First-principles data

formula; symmetry; theory; remark; result
CoRhPd2As2; P-4m2; r2SCAN; -; "CIELAB lightness 77; redness (a*) 1; b* value 6; chroma C* 6"
Cs2BaPbSb2; Pmc2_1; r²SCAN+rVV10; -; "Bader volume averaged over Cs sites 40.5 Å^3; Bader volume averaged over Ba sites 31.5 Å^3; Bader volume averaged over Pb sites 37.4 Å^3; Bader volume averaged over Sb sites 52.0 Å^3"
RbBS2; R-3c; r²SCAN+rVV10; -; "absolute value of the nuclear quadrupole coupling constant of boron 2.31 MHz; highest-frequency B NQR line 1.18 MHz"
dimorphite (As4S3); Pnma; r²SCAN+rVV10 shifted to the HSE06 gap; -; "refractive index at 589 nm for light polarized along a 2.78; refractive index n along [010] at λ = 589 nm 2.76; nc(589 nm) 2.82"
Y3NpPu2N6; C2/m; r2SCAN; -; "Np–N nearest-neighbor distance 2.44 Å; Pu–N nearest-neighbor distance 2.46 Å; Y–N nearest-neighbor distance 2.46 Å"
Sc2RuInC; P4/mmm; r2SCAN; -; E_f -0.58 eV per atom
CsLaCdTe3; Cmcm; r²SCAN+rVV10; -; "band center ε_4d − E_VBM of occupied Cd states -8.28 eV; number of electrons in occupied 5s states per Te atom 1.8; band center ε_5s − E_VBM of occupied Te states -10.07 eV; number of electrons in occupied 5p states per Te atom 4.8; band center ε_5p − E_VBM of occupied Te states -1.41 eV"
Hf2PdCu; P4/mmm; r2SCAN; -; electronic density of states N(EF) with SO coupling 0.89 per eV per atom
langasite-type Sr3Ga3TaSi2O14; -; r2SCAN; -; E_f -2.92 eV per atom
Mo4Co2C; Fd-3m; r2SCAN; -; D(EF) 0.52 per eV per atom
La4HfAs5; I4; r²SCAN+rVV10; -; electronic density of states N(EF) with SO coupling 0.23 per eV per atom
LiTaO2; P6_3/mmc; r2SCAN; -; "Pugh ratio (K/G) 1.48; longitudinal wave speed cL 5.89 km/s; transverse elastic wave velocity vt 3.51 km/s; Debye sound velocity vD 3.88 km/s; characteristic Debye temperature Θ 546 K; lower limit of lattice thermal conductivity 1.6 W/mK"
CrSnSeF2; P4/mmm; r2SCAN; -; "shear modulus of elasticity 30.9 GPa; Young's modulus (Y) 79.9 GPa; Poisson coefficient 0.30; density 5.27 g/cm^3; bulk modulus of elasticity 55.6 GPa; elastic anisotropy index Aᵁ 2.9"
Ba2Ta5O9; P4/mmm; r2SCAN; -; "Ba 5d contribution to N(EF) in states per eV per Ba atom 0.024; Ta 5d contribution to N(EF) in states per eV per Ta atom 0.34; O 2p contribution to N(EF) in states per eV per O atom 0.025"
Mg12ZnGa3; P4/mmm; r2SCAN; -; "intensity reflection coefficient at 450 nm 81 %; intensity reflection coefficient at 550 nm 81 %; intensity reflection coefficient at 633 nm 84 %; intensity reflection coefficient at 650 nm 84 %"
RbMgPO4; Pna2_1; r²SCAN shifted to the HSE06 gap; -; "long-wavelength index of refraction 1.52; ε_inf 2.30; n at 589 nm 1.53; Δn (long-wavelength limit) 0.003; Δn(589 nm) 0.003; constringence 78"
Sc4Zn2GaAl; R-3m; r2SCAN; -; "Bader volume averaged over Sc sites 12.4 Å^3; Bader volume averaged over Zn sites 23.2 Å^3; Bader volume averaged over Ga sites 27.6 Å^3; Bader volume averaged over Al sites 26.1 Å^3"
Na3AuGe4; Pmmn; r2SCAN; -; "number of electrons in occupied 5d states per Au atom 9.6; occupied Au 5d band center relative to the Fermi level -5.14 eV; number of electrons in occupied 4s states per Ge atom 1.6; occupied Ge 4s band center relative to the Fermi level -8.23 eV; number of electrons in occupied 4p states per Ge atom 2.9; occupied Ge 4p band center relative to the Fermi level -3.20 eV"
Ca3LaZn8; P3m1; r2SCAN; -; volume per atom 19.9 Å³ per atom
W6MoCr; P4/mmm; r2SCAN; metallic, and in good metals electrons carry most of the heat; "Pugh ratio (K/G) 2.06; longitudinal wave speed cL 5.45 km/s; transverse elastic wave velocity vt 2.96 km/s; Debye sound velocity vD 3.30 km/s; characteristic Debye temperature Θ 396 K; lower limit of lattice thermal conductivity 1.0 W/mK"
C13H16ClN3O2S; P-1; r²SCAN+rVV10; -; "m* of holes at 7° from the a-axis 2.9 mₑ; hole mass along an axis tilted 17° from [1−1−1] 12 mₑ; hole mass along an axis tilted 12° from [01−1] 16 mₑ"
Sr2Pt3AgSb4; P-4m2; r2SCAN; -; "Sr 4d contribution to N(EF) in states per eV per Sr atom 0.22; Pt 5d contribution to N(EF) in states per eV per Pt atom 0.26; Ag 4d contribution to N(EF) in states per eV per Ag atom 0.065; Sb 5s contribution to N(EF) in states per eV per Sb atom 0.047; Sb 5p contribution to N(EF) in states per eV per Sb atom 0.37"
CaLaFeSnO6; Pc; r²SCAN+U; -; "first-order pressure coefficient of the electronic gap 2.1 meV/GPa; calculated slope of Eg versus the natural logarithm of volume -0.36 eV; calculated aV (lowest direct gap) -0.35 eV; logarithmic derivative of the magnetic moment with respect to volume 0.02; bulk modulus of elasticity 171 GPa"
K3GaBi2; Ibam; r²SCAN + spin-orbit coupling; -; "hole-band spin splitting 0.00 meV; linear spin-splitting coefficient for holes 0.00 eV Å; conduction-band spin splitting 0.00 meV; spin-splitting parameter α of the conduction band 0.00 eV Å"
Ba2Pt9Al16; Immm; r2SCAN; -; "CIELAB lightness 77; redness (a*) 4; b* value 10; chroma C* 11"
Y6TeSe5; C2/m; r²SCAN+rVV10; -; "elastic stiffness constant C44 64.0 GPa; elastic stiffness constant C55 63.7 GPa; elastic stiffness constant C66 38.0 GPa; elastic stiffness constant C15 -32.6 GPa; elastic stiffness constant C25 34.2 GPa; elastic stiffness constant C35 1.2 GPa"
BaAgSb; R3m; r²SCAN+rVV10; -; electronic density of states N(EF) with SO coupling 0.02 per eV per atom
BaCuSb; I4_1md; r²SCAN+rVV10; -; "electric field gradient Vzz at Ba -5.71 ×10²¹ V/m²; (Vxx − Vyy)/Vzz at the Ba site 0.57; absolute value of the nuclear quadrupole coupling constant of barium 32.6 MHz; highest-frequency Ba NQR line 17.1 MHz; electric field gradient Vzz at Cu 9.34 ×10²¹ V/m²; (Vxx − Vyy)/Vzz at the Cu site 0.05"
LaRhAu; Pmma; r2SCAN; -; "unscreened Drude plasma energy 3.64 eV; lowest principal unscreened plasma frequency 3.17 eV; lowest bulk plasmon energy 10.26 eV; absorptance averaged over the solar spectrum in the opaque limit 48 %; visible transmittance T_vis at a film thickness of 10 nm 18 %; hyperbolic bandwidth 0.00 eV"
Mg8ZnAl2; Immm; r2SCAN; -; "shear modulus of elasticity 21.4 GPa; Young's modulus (Y) 55.8 GPa; Poisson coefficient 0.30; density 2.29 g/cm^3; bulk modulus of elasticity 46.9 GPa; elastic anisotropy index Aᵁ 1.2"
Y2(SeO3)3; P6_3/m; HSE06; -; calculated Eg 6.22 eV
ScZr2Al3; Imma; r2SCAN; -; "shear modulus of elasticity 56.8 GPa; Young's modulus (Y) 143 GPa; Poisson coefficient 0.26; density 4.44 g/cm^3; bulk modulus of elasticity 99.0 GPa; elastic anisotropy index Aᵁ 1.2"